Ta<sub>2</sub>B(001) deposited on BeS(110); r²SCAN+rVV10 (remark: this method failed a lab check: work of separation); work of separation per unit area 1.94 J/m^2
LaRh<sub>2</sub>(110) deposited on Al(110), coincidence cell 3; r²SCAN+rVV10; work of separation per unit area 3.94 J/m^2; minimum interfacial distance 2.36 Å; work function difference (LaRh<sub>2</sub> minus Al) -0.324 eV
P6/mmm TaB2(10-11) on F-43m ZnS(110); r²SCAN+rVV10 (remark: this method failed a lab check: work of separation); work of separation per unit area 0.903 J/m^2
Cu<sub>2</sub>SnTe<sub>3</sub>(010) deposited on YCuS<sub>2</sub>(001); r²SCAN+rVV10 (remark: this method failed a lab check: work of separation); work of separation per unit area 0.298 J/m^2
AlInP<sub>2</sub>(112) [zincblende (110)] deposited on CuGaS<sub>2</sub>(101), coincidence cell 2; r²SCAN+rVV10; work of separation per unit area 1.04 J/m^2; minimum interfacial distance 2.18 Å; potential step due to the interface dipole -0.103 eV
GaAs(111)B deposited on rhombohedral Al<sub>2</sub>O<sub>3</sub>(0001); r²SCAN+rVV10; work of separation per unit area 1.41 J/m^2; minimum interfacial distance 1.90 Å; potential step due to the interface dipole 0.453 eV
Zn<sub>3</sub>Mo<sub>2</sub>O<sub>9</sub>(001) deposited on YTaO<sub>4</sub>(010); r²SCAN+rVV10; work of separation per unit area 1.11 J/m^2; minimum interfacial distance 2.22 Å; potential step due to the interface dipole -0.494 eV
Sn(100) on Sc2O3(110) (bixbyite structure); r²SCAN+rVV10 (remark: this method failed a lab check: a work of adhesion's change between two substrates); interface separation energy 0.680 J/m^2; work of adhesion W<sub>ad</sub> (at most 2γ_metal) 0.682 J/m^2; contact angle (CA) 81.5 °
PbS(110) deposited on trigonal SiO<sub>2</sub>(01-11); r²SCAN+rVV10; work of separation per unit area 0.330 J/m^2; minimum interfacial distance 2.09 Å; potential step due to the interface dipole -0.635 eV
PtSn(10-10) deposited on Pd<sub>4</sub>Se(100); r²SCAN+rVV10; work of separation per unit area 2.94 J/m^2; minimum interfacial distance 2.51 Å; work function difference (PtSn minus Pd<sub>4</sub>Se) -0.317 eV
I4/mmm In(110) on Fd-3m YNi2(100), fit 3; r²SCAN+rVV10; work of separation per unit area 2.57 J/m^2; minimum interfacial distance 2.54 Å; work function difference (In minus YNi<sub>2</sub>) 0.0705 eV
SrHCl(001) deposited on NaBr(100); r²SCAN+rVV10; work of separation per unit area 0.532 J/m^2; minimum interfacial distance 2.67 Å; potential step due to the interface dipole 0.512 eV